Calculated properties

orthorhombic FeCoPtNi(110) surface (Pmm2), 8.4 Å slab by DFT (PBEsol) => theoretical band gap 0.00 eV
orthorhombic SnGeN₂(010) surface (Ima2), 11.7 Å slab by GLLB-SC => theoretical band gap 1.14 eV